Calculated properties

## zinc-blende ZnS (space group F-43m), -1.2% biaxial strain in the (001) plane
PET-OMat-S (machine-learned potential) results
E_strain: 1.664 meV/atom
average in-plane normal stress (+ tensile, − compressive): -1.115 GPa

## hexagonal ordered Mg0.25Cd0.75 (space group P-6m2)
DFT (PBE) results
bulk modulus B: 42 GPa
observed: Mg0.25Cd0.75 (P63/mmc): bulk modulus 40.1 GPa (Voigt average from measured stiffnesses)